Computed values

Formula, Space group, Case, Theory, Result
Zr₂Sn, Pnma, -, DFT-r2SCAN, unit-cell parameter a 6.002 angstrom; length of lattice vector b 4.842 angstrom; c 9.225 angstrom; mass density 7.462 g cm⁻³; ⟨dNN⟩ 3.007 angstrom; shortest interatomic distance d_min 3.003 angstrom
Nb₅Pd₄As₄, -, "(110)-oriented slab, around 7 angstroms thick, outermost palladium swapped out for gold", OFR2, WF 4.62 eV